PBEsol gives columnar-ordered B-substituted wurtzite AlN (B on 25% of cation sites, filled columns parallel to the c axis) (stress-free, Al36B12N48 cell) a static permittivity perpendicular to c (at fixed strain) of 9.16 and a static permittivity along c (at fixed strain) of 10.38. r2SCAN gives columnar-ordered Sc-substituted wurtzite GaN (Sc on 50% of cation sites, filled columns parallel to the c axis) (stress-free, Ga24Sc24N48 cell) (remark: not checked against measurements) a static permittivity perpendicular to c (at fixed strain) of 11.19 and a static permittivity along c (at fixed strain) of 14.37.